Computed values

According to GGA-PBE, bismuth oxysulphide (space group No. 139) (same cell size and shape as Bi2O2Se) has a calculated E_gap of 0.8 eV.